Simulation summary

Co2Cu in P-3m1, +2% biaxial strain parallel to (0001) / GGA-PBE / DOS within ~0.2 eV of EF 0.714 states/eV per atom / Fermi-surface average of vF 3.802 10⁵ m/s / spin polarization near the Fermi level -54.07 % / largest local spin magnetic moment μ_spin 1.630 μB
HfMoN2 in P-6m2, +2.4% biaxial strain in the (11-20) plane / GGA-PBEsol / DOS within ~0.2 eV of EF 0.387 states/eV per atom
cubic LaTiO3 in Pm-3m / GGA-PBEsol / DOS within ~0.2 eV of EF 0.385 states/eV per atom
Ni5Au2 in C2/m, -3% (001) biaxial strain, out-of-plane dimension fixed / GGA-PBEsol / DOS within ~0.2 eV of EF 1.656 states/eV per atom / spin polarization near the Fermi level -77.29 % / largest local spin magnetic moment μ_spin 0.533 μB